compound	space group	case	theory	remark	result	measured
L21 YCu2In	-	-	LDA+U	without LO-TO splitting	maximum zone-center phonon frequency (no LO-TO splitting) 198 cm^-1	-
CaAl2O4	P21/m, #11	uniaxial strain ∥ [100]: +1.2%	rigid-ion Morse (force field)	-	ΔE vs. the undeformed cell 1.472 meV/atom; uniaxial normal stress (compression negative) 3.805 GPa	-
VSnSSe3	Cm, #8	-	r2SCAN+rVV10	-	magnetic moment per atom 0.2 μ_B/atom	-
CrB-type YSi	Cmcm	-1.5% uniaxial strain along [010]	HSE06	-	calculated band-gap energy 0.0 eV	unstrained YSi (Cmcm): band gap 0 eV (metallic, no gap)
B19 TiPt	Pmma	+1.5% uniaxial strain along [001]	MEAM (force field)	-	ΔE vs. the undeformed cell 2.410 meV/atom; uniaxial normal stress (compression negative) 3.292 GPa	-
RuRh4Al5	P4/m	-	PBEsol	-	lowest optical phonon frequency at Γ (imaginary shown as negative) 136.3 cm^-1; phonon resistivity ρ_ph perpendicular to c at room temperature 3.131 μΩ cm; c-axis electron-phonon resistivity at room temperature 3.698 μΩ cm; EPC constant λ 0.053; average distance an electron travels between collisions at room temperature 74.90 nm	-
Mn4Zn3GaSi4	Amm2, #38	-	r2SCAN	-	mass per unit volume 5.978 g/cm^3; ⟨d_NN⟩ 2.454 Å; unit-cell edge length a 5.291 Å; b 5.290 Å; unit cell dimension c 11.87 Å; ⟨d_NN⟩ (Si site, 9-fold coordination) 2.550 Å	-
GaNbO4	C2/m, #12	biaxially strained by -1.5% in the (001) plane	r2SCAN+D3(BJ)-ATM	-	calculated minimum vertical band gap 4.403 eV	-